We ran r2SCAN+rVV10 on the (001) surface of Ag3NOF8 [P4/n] and found that its specific surface energy is 0.21 J m-2.

When the (001) surface of monoclinic TaTi2MgLiC2O3 [P2_1/m] is calculated with r²SCAN, the specific surface energy is 1.41 J m-2.

When the (110) surface of orthorhombic ThZrGe2NbN7 [Cmm2] is calculated with r²SCAN, the specific surface energy is 1.13 J m-2.

We ran r²SCAN on the (11-20) surface of hexagonal Sn3SrO4 [P-62c] and found that its specific surface energy is 0.47 J m-2.

When the (10-17) surface of rhombohedral MgGeTe2 [R-3m] is calculated with r2SCAN+rVV10, the specific surface energy is 0.41 J m-2.

We ran r2SCAN+rVV10 on the (112) surface of TlGeTe2 [I4/mcm] and found that its specific surface energy is 0.33 J m-2.

When the (103) surface of tetragonal Bi2La4Sb [I-42d] is calculated with PBEsol, the specific surface energy is 0.87 J m-2.

When the (11-22) surface of hexagonal AlV3Zr2 [P6_3/mmc] is calculated with r²SCAN, the specific surface energy is 1.93 J m-2.

We ran r²SCAN on the (210) surface of Heusler MnCo2Si [Fm-3m] and found that its specific surface energy is 2.65 J m-2.

When the (021) surface of orthorhombic CuLaCsTe3 [Cmcm] is calculated with r2SCAN+rVV10 (remark: perhaps lowered by a distortion), the specific surface energy is 0.35 J m-2.

We ran r2SCAN+rVV10 on the (10-13) surface of trigonal HgBiSe [P-3m1] (remark: perhaps lowered by a distortion) and found that its specific surface energy is 0.29 J m-2.

When the (101) surface of monoclinic Sr2Ba2AsPH2 [P2_1/m] is calculated with r2SCAN+rVV10, the specific surface energy is 0.75 J m-2.

When the (331) surface of cubic SnAu2Sc [Fm-3m] is calculated with r²SCAN, the specific surface energy is 0.79 J m-2.

We ran r2SCAN+rVV10 on the (100) surface of monoclinic Pb2S5 [C2] and found that its specific surface energy is 0.18 J m-2.

We ran r²SCAN on the (010) surface of orthorhombic MgSe2 [Pnnm] and found that its specific surface energy is 0.44 J m-2.

We ran r²SCAN on the (100) surface of Fe2SiS4 [P-42m] and found that its specific surface energy is 0.44 J m-2.